Computed values

We ran DFT-PBEsol on ordered Sn0.5Ge0.5 in Fmmm, No. 69 (under +2.4% shear between [100] and [010]) and found that its electronic DOS in a window of about ±0.2 eV centered on the Fermi energy is 0.382 states/eV per atom and its mean magnitude of the group velocity on the Fermi surface is 9.050 10⁵ m/s.
We ran PW91 on IrSn4 in Ccce, No. 68 (remark: doubtful) and found that its electronic DOS in a window of about ±0.2 eV centered on the Fermi energy is 0.445 states/eV per atom.
We ran DFT-PBE on TiIrPd2Si4 in Pm (+2% biaxial strain in the (001) plane) and found that its electronic DOS in a window of about ±0.2 eV centered on the Fermi energy is 0.303 states/eV per atom.
We ran DFT-PBEsol on KCdI3 in Pm-3m, No. 221 (under an applied pressure of 2 GPa) and found that its electronic DOS in a window of about ±0.2 eV centered on the Fermi energy is 0.281 states/eV per atom.
We ran DFT-r2SCAN on Zr2Al in I4/mcm, No. 140 and found that its electronic DOS in a window of about ±0.2 eV centered on the Fermi energy is 0.997 states/eV per atom.
When ThHg2 in P63/mmc, No. 194 ((10-10)-plane biaxial strain: -3.6%, cell clamped out of plane) is calculated with WC, the electronic DOS in a window of about ±0.2 eV centered on the Fermi energy is 0.511 states/eV per atom.
When ordered Sn0.375Si0.125Ge0.5 in R3, No. 146 is calculated with revTPSS, the electronic DOS in a window of about ±0.2 eV centered on the Fermi energy is 0.329 states/eV per atom.
We ran optB86b-vdW on delta′-NbN in P63/mmc and found that its electronic DOS in a window of about ±0.2 eV centered on the Fermi energy is 0.197 states/eV per atom and its mean magnitude of the group velocity on the Fermi surface is 4.562 10⁵ m/s.
We ran DFT-PBEsol on Ti3In2Ga3 in P-6m2, No. 187 (same cell size and shape as Sc3In2Ga3) and found that its electronic DOS in a window of about ±0.2 eV centered on the Fermi energy is 0.820 states/eV per atom.
We ran DFT-r2SCAN on PbPd2O3 in Cmmm, No. 65 and found that its electronic DOS in a window of about ±0.2 eV centered on the Fermi energy is 0.534 states/eV per atom.
When AgIn in C2/m, No. 12 (biaxially strained by +3% in the (001) plane) is calculated with r²SCAN+SOC, the electronic DOS in a window of about ±0.2 eV centered on the Fermi energy is 0.323 states/eV per atom, the mean magnitude of the group velocity on the Fermi surface is 12.07 10⁵ m/s and the average in-plane normal stress (+ tensile, − compressive) is 2.154 GPa.
We ran revPBE on Ag2CuSn in P21/m, No. 11 (biaxially strained by +2% in the (001) plane) and found that its electronic DOS in a window of about ±0.2 eV centered on the Fermi energy is 0.253 states/eV per atom.
When B2 RhAl in Pm-3m is calculated with RPBE, the electronic DOS in a window of about ±0.2 eV centered on the Fermi energy is 0.294 states/eV per atom and the mean magnitude of the group velocity on the Fermi surface is 5.410 10⁵ m/s.
We ran DFT-r2SCAN on a sheet of TaNbMo2Se8 (+0.75% uniaxial strain in its plane, at right angles to a shortest lattice vector) and found that its electronic DOS in a window of about ±0.2 eV centered on the Fermi energy is 0.484 states/eV per atom, its E_strain is 0.531 meV atom⁻¹ and its in-plane uniaxial stress (+ tensile, − compressive) is 0.730 N/m.
When Pt2Si3 in P63/mmc, No. 194 is calculated with DFT-PBE, the electronic DOS in a window of about ±0.2 eV centered on the Fermi energy is 0.309 states/eV per atom.
When InSbSeTe2 in Imm2, No. 44 is calculated with DFT-PBEsol, the electronic DOS in a window of about ±0.2 eV centered on the Fermi energy is 0.418 states/eV per atom.